Calculated properties

Compound, Space group, System, Theory, Remark, Result
K4Pt2SeTe3, #8, -, r²SCAN, -, d_min(Pt–first shell) 2.524 Å; d_max from Pt to its first coordination shell 2.657 Å
SnGeSeTe, R3m, "+2% biaxial strain in the (10-10) plane, other dimensions held", mBJ, -, calculated minimum direct band gap 0.716 eV
Li7Rh, #225, +3.38% shear strain between [001] and [110], HSE12s, -, mean density of states in a window of roughly ±0.2 eV centred on E_F 0.343 states/eV per atom
IrMn7, #225, -, MVS, "doubtful: the cells may be in different spin or electronic states, so their differences needn't come from the stated change", magnetization M 1.5 μB/atom
Fe3MnSn4, #146, -, PET-OMat-S (machine-learned potential), -, G_Hill 29.67 GPa; Young's modulus (Voigt–Reuss–Hill average) 81.61 GPa; elastic constant C11 136.5 GPa; elastic constant C12 96.24 GPa; elastic constant C13 89.17 GPa; elastic constant C33 162.6 GPa
C5H13Cl3N2Zn, P21, at 4 GPa, HSE06+D3, -, calculated E_gap 7.0 eV
Nb5Pt, #12, -, PET-OMat-S (machine-learned potential), -, minimum optical phonon frequency ω_min at the Γ point (imaginary modes negative) 98.57 1/cm
Br6CrMgRb, #149, -, PBEsol+U+SOC, -, magnetization M 0.3 μB/atom